1. La2AlInO6 [R-3], on the lattice of La2ScAlO6: HSE12s calculated smallest direct gap 6.644 eV, median energy of the optical transitions 10.76 eV
2. In3Y4BN8 [P3m1]: DFT-HSE06 calculated band gap 1.03 eV